Computed values

Q: What does SevenNet-0 (machine-learned potential) give for NbNi<sub>7</sub> (Fm-3m)?
A: The isotropic shear modulus μ (Hill approximation) is 64.55 GPa, the E<sub>VRH</sub> is 176.0 GPa, the elastic tensor component C<sub>11</sub> is 260.2 GPa, the elastic tensor component C<sub>12</sub> is 191.8 GPa, the elastic tensor component C<sub>44</sub> is 98.59 GPa and the polycrystalline Poisson's ratio ν (Hill average) is 0.363.

Q: What does PET-MAD-S 1.6 (machine-learned potential) give for Ti<sub>2</sub>TaIr (Ama2)?
A: The isotropic shear modulus μ (Hill approximation) is 67.23 GPa, the E<sub>VRH</sub> is 177.8 GPa, the polycrystalline Poisson's ratio ν (Hill average) is 0.323, the longitudinal wave velocity of the polycrystalline aggregate is 4.607 km s⁻¹, the polycrystalline transverse sound velocity is 2.358 km s⁻¹ and the Debye characteristic temperature from elastic data is 311.5 K.

Task: estimate the MACE-MPA-0 (machine-learned potential) result for Zr<sub>2</sub>AlO (P6<sub>3</sub>/mmc) (on the lattice of Ti2AlO).
Answer: isotropic shear modulus μ (Hill approximation) 49.39 GPa, E<sub>VRH</sub> 140.4 GPa, elastic tensor component C<sub>11</sub> 288.6 GPa, elastic tensor component C<sub>12</sub> 267.7 GPa, elastic tensor component C<sub>13</sub> 328.5 GPa and elastic tensor component C<sub>33</sub> 543.4 GPa

Task: estimate the MACE-MPA-0 (machine-learned potential) result for Au<sub>3</sub>TaS<sub>3</sub>Te (R3m).
Answer: isotropic shear modulus μ (Hill approximation) 8.43 GPa, E<sub>VRH</sub> 22.12 GPa, elastic tensor component C<sub>11</sub> 32.04 GPa, elastic tensor component C<sub>12</sub> 10.71 GPa, elastic tensor component C<sub>13</sub> 15.78 GPa and elastic tensor component C<sub>33</sub> 26.96 GPa

Task: estimate the MACE-MPA-0 (machine-learned potential) result for Y<sub>3</sub>Co<sub>2</sub>Pb<sub>3</sub> (C2/m).
Answer: isotropic shear modulus μ (Hill approximation) 21.51 GPa, E<sub>VRH</sub> 58.07 GPa, polycrystalline Poisson's ratio ν (Hill average) 0.350, longitudinal wave velocity of the polycrystalline aggregate 3.263 km s⁻¹, polycrystalline transverse sound velocity 1.568 km s⁻¹ and Debye characteristic temperature from elastic data 182.3 K

Q: What does SevenNet-l3i5 (machine-learned potential) give for Nb<sub>2</sub>FeCo<sub>2</sub> (Immm)?
A: The isotropic shear modulus μ (Hill approximation) is 41.51 GPa, the E<sub>VRH</sub> is 116.0 GPa, the polycrystalline Poisson's ratio ν (Hill average) is 0.398, the longitudinal wave velocity of the polycrystalline aggregate is 5.342 km s⁻¹, the polycrystalline transverse sound velocity is 2.201 km s⁻¹ and the Debye characteristic temperature from elastic data is 308.2 K.

Q: What does SevenNet-0 (machine-learned potential) give for La<sub>2</sub>OsCuSi<sub>4</sub> (Amm2)?
A: The isotropic shear modulus μ (Hill approximation) is 29.92 GPa, the E<sub>VRH</sub> is 81.76 GPa, the polycrystalline Poisson's ratio ν (Hill average) is 0.366, the longitudinal wave velocity of the polycrystalline aggregate is 4.492 km s⁻¹, the polycrystalline transverse sound velocity is 2.062 km s⁻¹ and the Debye characteristic temperature from elastic data is 259.2 K.

Task: estimate the PET-OMat-S (machine-learned potential) result for Mn<sub>2</sub>Co<sub>3</sub>Pt<sub>2</sub>Ni (I-4m2).
Answer: isotropic shear modulus μ (Hill approximation) 150.3 GPa, E<sub>VRH</sub> 370.5 GPa, elastic tensor component C<sub>11</sub> 342.5 GPa, elastic tensor component C<sub>12</sub> 165.6 GPa, elastic tensor component C<sub>13</sub> 173.0 GPa and elastic tensor component C<sub>33</sub> 372.8 GPa

Task: estimate the vdW-DF-C09 result for CuSn<sub>2</sub> (Fm-3m) (on the lattice of IrSn2).
Answer: isotropic shear modulus μ (Hill approximation) 9.02 GPa, E<sub>VRH</sub> 26.11 GPa, elastic tensor component C<sub>11</sub> 125.5 GPa, elastic tensor component C<sub>12</sub> 59.82 GPa, elastic tensor component C<sub>44</sub> 2.23 GPa and polycrystalline Poisson's ratio ν (Hill average) 0.447

Q: What does MEAM (force field) give for VPt<sub>3</sub> (Pmmn)?
A: The isotropic shear modulus μ (Hill approximation) is 101.0 GPa, the E<sub>VRH</sub> is 270.5 GPa, the total-energy difference E − E_Pm-3m is -67.75 meV per atom, the polycrystalline Poisson's ratio ν (Hill average) is 0.339, the longitudinal wave velocity of the polycrystalline aggregate is 4.781 km s⁻¹ and the polycrystalline transverse sound velocity is 2.357 km s⁻¹.

Q: What does SevenNet-l3i5+D3(BJ) (machine-learned potential) give for Rb2LaInO4 (P2/m) (on the lattice of Rb2LaYO4)?
A: The isotropic shear modulus μ (Hill approximation) is 32.95 GPa, the E<sub>VRH</sub> is 84.17 GPa, the polycrystalline Poisson's ratio ν (Hill average) is 0.277, the longitudinal wave velocity of the polycrystalline aggregate is 4.396 km s⁻¹, the polycrystalline transverse sound velocity is 2.441 km s⁻¹ and the Debye characteristic temperature from elastic data is 306.9 K.

Q: What does r²SCAN+D3(BJ) give for C7H6IN3O4S2 (P1)?
A: The isotropic shear modulus μ (Hill approximation) is 9.12 GPa, the E<sub>VRH</sub> is 23.54 GPa and the polycrystalline Poisson's ratio ν (Hill average) is 0.291.

Q: What does PET-MAD-S 1.6 (machine-learned potential) give for NaSnF2Br (P21/m)?
A: The isotropic shear modulus μ (Hill approximation) is 9.61 GPa, the E<sub>VRH</sub> is 25.64 GPa, the polycrystalline Poisson's ratio ν (Hill average) is 0.334, the longitudinal wave velocity of the polycrystalline aggregate is 3.042 km s⁻¹, the polycrystalline transverse sound velocity is 1.520 km s⁻¹ and the Debye characteristic temperature from elastic data is 184.8 K.

Q: What does MACE-MPA-0+D3(BJ) (machine-learned potential) give for Mg<sub>2</sub>Mn<sub>2</sub>S<sub>3</sub>Te (R3m)?
A: The isotropic shear modulus μ (Hill approximation) is 9.77 GPa, the E<sub>VRH</sub> is 27.25 GPa, the elastic tensor component C<sub>11</sub> is 65.56 GPa, the elastic tensor component C<sub>12</sub> is 41.16 GPa, the elastic tensor component C<sub>13</sub> is 27.87 GPa and the elastic tensor component C<sub>33</sub> is 64.97 GPa.

Q: What does SevenNet-l3i5 (machine-learned potential) give for TiW<sub>2</sub>Al<sub>2</sub> (P4/mbm) (remark: doubtful: it relaxed to a cell whose proportions differ from the given one's by over 8%)?
A: The isotropic shear modulus μ (Hill approximation) is 90.45 GPa, the E<sub>VRH</sub> is 233.8 GPa, the elastic tensor component C<sub>11</sub> is 263.9 GPa, the elastic tensor component C<sub>12</sub> is 113.8 GPa, the elastic tensor component C<sub>13</sub> is 170.6 GPa and the elastic tensor component C<sub>33</sub> is 267.3 GPa.

Task: estimate the SevenNet-0 (machine-learned potential) result for Hf2GeSiO8 (I-4).
Answer: isotropic shear modulus μ (Hill approximation) 91.15 GPa, E<sub>VRH</sub> 241.1 GPa, elastic tensor component C<sub>11</sub> 398.6 GPa, elastic tensor component C<sub>12</sub> 182.0 GPa, elastic tensor component C<sub>13</sub> 142.5 GPa and elastic tensor component C<sub>33</sub> 325.2 GPa

Task: estimate the PET-OMAD-S (machine-learned potential) result for Li4HfS4 (I-42m).
Answer: isotropic shear modulus μ (Hill approximation) 10.02 GPa, E<sub>VRH</sub> 26.57 GPa, elastic tensor component C<sub>11</sub> 59.71 GPa, elastic tensor component C<sub>12</sub> 12.59 GPa, elastic tensor component C<sub>13</sub> 18.30 GPa and elastic tensor component C<sub>33</sub> 26.43 GPa

Q: What does r2SCAN give for Cs<sub>3</sub>Cu<sub>2</sub>I (P4/mmm)?
A: The isotropic shear modulus μ (Hill approximation) is 4.64 GPa, the E<sub>VRH</sub> is 11.97 GPa, the elastic tensor component C<sub>11</sub> is 20.86 GPa, the elastic tensor component C<sub>12</sub> is 7.87 GPa, the elastic tensor component C<sub>13</sub> is 1.84 GPa and the elastic tensor component C<sub>33</sub> is 21.45 GPa.

Task: estimate the MACE-MPA-0 (machine-learned potential) result for Lu<sub>3</sub>O (R-3c).
Answer: isotropic shear modulus μ (Hill approximation) 36.28 GPa, E<sub>VRH</sub> 93.48 GPa, elastic tensor component C<sub>11</sub> 110.5 GPa, elastic tensor component C<sub>12</sub> 55.78 GPa, elastic tensor component C<sub>13</sub> 42.69 GPa and elastic tensor component C<sub>33</sub> 164.0 GPa

Q: What does PBEsol give for Al<sub>4</sub>PAs<sub>3</sub> (Amm2) (on the lattice of Ga4PAs3)?
A: The isotropic shear modulus μ (Hill approximation) is 40.99 GPa, the E<sub>VRH</sub> is 105.0 GPa, the polycrystalline Poisson's ratio ν (Hill average) is 0.281, the longitudinal wave velocity of the polycrystalline aggregate is 6.263 km s⁻¹ and the polycrystalline transverse sound velocity is 3.456 km s⁻¹.

Task: estimate the PET-MAD-S 1.6 (machine-learned potential) result for Mg4ZnSe2Te3 (Cm).
Answer: isotropic shear modulus μ (Hill approximation) 16.93 GPa, E<sub>VRH</sub> 44.61 GPa, polycrystalline Poisson's ratio ν (Hill average) 0.318, longitudinal wave velocity of the polycrystalline aggregate 4.010 km s⁻¹, polycrystalline transverse sound velocity 2.073 km s⁻¹ and Debye characteristic temperature from elastic data 223.2 K

Task: estimate the r2SCAN result for MgMn<sub>2</sub>SSe<sub>2</sub> (Imm2) (on the lattice of MgZn2SSe2).
Answer: isotropic shear modulus μ (Hill approximation) 12.05 GPa, E<sub>VRH</sub> 34.40 GPa, largest local spin magnetic moment μ<sub>spin</sub> 4.443 μ_B, polycrystalline Poisson's ratio ν (Hill average) 0.427, longitudinal wave velocity of the polycrystalline aggregate 4.897 km s⁻¹ and polycrystalline transverse sound velocity 1.748 km s⁻¹

Task: estimate the PBEsol result for Ba2ZnWO6 (Fm-3m).
Answer: isotropic shear modulus μ (Hill approximation) 62.57 GPa, E<sub>VRH</sub> 163.8 GPa, polycrystalline Poisson's ratio ν (Hill average) 0.309, longitudinal wave velocity of the polycrystalline aggregate 5.397 km s⁻¹ and polycrystalline transverse sound velocity 2.836 km s⁻¹

Task: estimate the MACE-MPA-0 (machine-learned potential) result for Ni<sub>3</sub>Ge<sub>4</sub> (C2/m).
Answer: isotropic shear modulus μ (Hill approximation) 53.56 GPa, E<sub>VRH</sub> 140.1 GPa, polycrystalline Poisson's ratio ν (Hill average) 0.308, longitudinal wave velocity of the polycrystalline aggregate 5.038 km s⁻¹, polycrystalline transverse sound velocity 2.653 km s⁻¹ and Debye characteristic temperature from elastic data 361.8 K

Task: estimate the MACE-MPA-0 (machine-learned potential) result for HfNb<sub>5</sub>MoN<sub>7</sub> (I4mm).
Answer: isotropic shear modulus μ (Hill approximation) 108.7 GPa, E<sub>VRH</sub> 291.3 GPa, elastic tensor component C<sub>11</sub> 476.8 GPa, elastic tensor component C<sub>12</sub> 295.8 GPa, elastic tensor component C<sub>13</sub> 206.6 GPa and elastic tensor component C<sub>33</sub> 402.2 GPa

Q: What does PET-OMat-S (machine-learned potential) give for CaAuAl4Ge2 (R-3m)?
A: The isotropic shear modulus μ (Hill approximation) is 29.86 GPa, the E<sub>VRH</sub> is 78.35 GPa, the elastic tensor component C<sub>11</sub> is 115.0 GPa, the elastic tensor component C<sub>12</sub> is 54.79 GPa, the elastic tensor component C<sub>13</sub> is 45.96 GPa and the elastic tensor component C<sub>33</sub> is 104.2 GPa.

Q: What does PET-OMat-S (machine-learned potential) give for PtSi (P6<sub>3</sub>/mmc)?
A: The isotropic shear modulus μ (Hill approximation) is 56.99 GPa, the E<sub>VRH</sub> is 153.8 GPa, the elastic tensor component C<sub>11</sub> is 210.1 GPa, the elastic tensor component C<sub>12</sub> is 148.7 GPa, the elastic tensor component C<sub>13</sub> is 96.86 GPa and the elastic tensor component C<sub>33</sub> is 477.1 GPa.

Q: What does MACE-MPA-0 (machine-learned potential) give for Ta<sub>2</sub>Mo<sub>5</sub> (C2/m)?
A: The isotropic shear modulus μ (Hill approximation) is 111.5 GPa, the E<sub>VRH</sub> is 299.1 GPa, the polycrystalline Poisson's ratio ν (Hill average) is 0.341, the longitudinal wave velocity of the polycrystalline aggregate is 6.143 km s⁻¹, the polycrystalline transverse sound velocity is 3.018 km s⁻¹ and the Debye characteristic temperature from elastic data is 397.9 K.

Q: What does EAM (force field) give for WCo<sub>2</sub> (Fd-3m)?
A: The isotropic shear modulus μ (Hill approximation) is 83.98 GPa, the E<sub>VRH</sub> is 224.1 GPa, the elastic tensor component C<sub>11</sub> is 314.9 GPa, the elastic tensor component C<sub>12</sub> is 181.0 GPa, the elastic tensor component C<sub>44</sub> is 97.72 GPa and the polycrystalline Poisson's ratio ν (Hill average) is 0.334.

Q: What does PET-MAD-S 1.6+D3(BJ) (machine-learned potential) give for LuSbO<sub>4</sub> (I4<sub>1</sub>/amd)?
A: The isotropic shear modulus μ (Hill approximation) is 53.28 GPa, the E<sub>VRH</sub> is 141.9 GPa, the elastic tensor component C<sub>11</sub> is 240.6 GPa, the elastic tensor component C<sub>12</sub> is 60.88 GPa, the elastic tensor component C<sub>13</sub> is 92.65 GPa and the elastic tensor component C<sub>33</sub> is 305.7 GPa.

Task: estimate the r2SCAN result for Cu<sub>2</sub>AlGaO<sub>4</sub> (R-3m).
Answer: isotropic shear modulus μ (Hill approximation) 76.32 GPa, E<sub>VRH</sub> 200.8 GPa, elastic tensor component C<sub>11</sub> 286.2 GPa, elastic tensor component C<sub>12</sub> 88.12 GPa and elastic tensor component C<sub>13</sub> 100.5 GPa

Q: What does PBEsol give for Sc<sub>6</sub>In<sub>2</sub>BN (P4/mmm)?
A: The isotropic shear modulus μ (Hill approximation) is 77.63 GPa, the E<sub>VRH</sub> is 183.9 GPa, the elastic tensor component C<sub>11</sub> is 200.4 GPa, the elastic tensor component C<sub>12</sub> is 45.08 GPa, the elastic tensor component C<sub>13</sub> is 42.65 GPa and the elastic tensor component C<sub>33</sub> is 214.2 GPa.